DFT results

When the reaction [CHO2]* + MoO2Cl2 → Cl* + [CHO2]MoO2Cl at a full inhibitor layer of HCOOH (bound by HCOOH + OH* → CHO2* + H2O; 4.1 per nm²) on a-SiO₂ with an OH site density of 4.1 sites/nm² (1.45 nm² periodic slab model) is calculated with rev-vdW-DF2//r2SCAN+rVV10 (remark: not checked against measurements; an unconfirmed saddle; one patch of a glass that a learned potential made; the slab has a lower form), the transition-state energy referenced to the reactants at infinite separation is 1.03 eV and the activation energy E_a referenced to the adsorbed state is 1.77 eV.
We ran r2SCAN+rVV10 on the reaction N-[C3H7Cl2Si]* + HfCl4 → N-HfCl3* + [C3H7Cl2Si]Cl at a full inhibitor layer of trichloro(propyl)silane (bound by Si(nPr)Cl3 + H* → SiC3H7Cl2* + HCl; 2.6 per nm²), less one molecule per cell, on a-Si₃N₄ slab terminated by NH₂ (4.3 nm⁻²) and NH (4.3 nm⁻²) (1.16 nm² periodic slab model) (remark: not checked against measurements; an unconfirmed saddle; its edge-sharing tetrahedra may be unusually reactive; one patch of a glass that a learned potential made; the slab has a lower form) and found that its transition-state energy referenced to the reactants at infinite separation is 0.96 eV and its activation energy E_a referenced to the adsorbed state is 1.50 eV.
We ran r2SCAN+rVV10 on the reaction Hf(NO3)4 → Hf(NO3)3* + NO3* on a-Al₂O₃ with an OH site density of 7.2 sites/nm² (1.11 nm² periodic slab model) (remark: this method missed its lab check on barriers; a lower path may exist; one patch of a glass that a learned potential made; other bonds change too; the slab has a lower form) and found that its transition-state energy referenced to the reactants at infinite separation is -0.58 eV.
We ran r2SCAN+rVV10 on the reaction Hf(MeCp)2Me(OMe) → C14H19HfO* + H* (by C-H scission; Hf(MeCp)2Me(OMe) = methoxo(methyl)bis(methylcyclopentadienyl)hafnium) at a full inhibitor layer of (dimethylamino)trimethylsilane (bound by SiMe3(NMe2) → SiC5H14N* + ½ H2; 2.0 per nm²) on clean W(110) (1.48 nm² periodic slab model) (remark: not checked against measurements; the inhibitors move aside, over an unknown barrier; the top may be a constrained point on the way into the layer) and found that its transition-state energy referenced to the reactants at infinite separation is 0.24 eV and its change in transition-state energy on inhibition, inhibited minus uninhibited, most favourable site on each surface is 3.18 eV.
When the reaction Ru(EtCp)* + H2 → RuH(EtCp)* + H* (with that H on an atom that held the fragment) on a-HfO₂ with chemisorbed Ru(EtCp) (OH: 6.7 nm⁻², bound through O, formed from Ru(EtCp)2 + O-H* with EtCpH released) (1.19 nm² periodic slab model) is calculated with HSE06-D3(BJ)//r2SCAN+rVV10 (remark: not checked against measurements; one patch of a glass that a learned potential made; the reference surface relaxed to a lower form), the transition-state energy referenced to the reactants at infinite separation is 0.46 eV and the energy of the adsorbed products relative to the separated reactants is 0.40 eV.
We ran rev-vdW-DF2//r2SCAN+rVV10 on the reaction [C2H5O]* + Ru(EtCp)2 → EtCp* + [C2H5O]Ru(EtCp) (Ru(EtCp)2 = bis(ethylcyclopentadienyl)ruthenium) at a full inhibitor layer of ethanol (bound by EtOH → C2H5O* + ½ H2; 5.7 per nm²), less one molecule per cell, on clean Ru(0001) (1.57 nm² periodic slab model) (remark: not checked against measurements; from a constrained structure, not a true saddle) and found that its transition-state energy referenced to the reactants at infinite separation is 2.61 eV and its activation energy E_a referenced to the adsorbed state is 3.21 eV.
When the reaction RuO4 → RuO3* + O* at a full inhibitor layer of hexafluoroacetylacetone (enol) (bound by Hhfac → C5HO2F6* + ½ H2; 2.7 per nm²) on clean Cu(111) (1.48 nm² periodic slab model) is calculated with optB88-vdW//r2SCAN+rVV10 (remark: not checked against measurements; an unconfirmed saddle; the inhibitors move aside, over an unknown barrier), the transition-state energy referenced to the reactants at infinite separation is -1.61 eV, the activation energy E_a referenced to the adsorbed state is 1.06 eV and the change in transition-state energy on inhibition, inhibited minus uninhibited, most favourable site on each surface is 0.29 eV.